Calculated properties

thermal ALD of Ti5Si3 on Si/Ti-terminated Ti5Si3(0001) from Ti(N(CH3)2)2Cl2, then SiH4, doses: 10 Pa for 2 s then 100 Pa for 10 s, with 5 s purges; a mean-field microkinetic model on rev-vdW-DF2 (worse than guessing on published processes) (remark: this model missed its lab check; growth from the precursor alone may be false; the model has no sink for the precursor's carbon, so any that stays limits growth; no growth of Ti5Si3, with solid SiC favoured; that may be false, as this functional puts deposition too far uphill); net number of Si atoms deposited per unit area per cycle at 300 °C 0.13 atoms/nm²; net number of Ti atoms deposited per unit area per cycle at 300 °C 0.066 atoms/nm²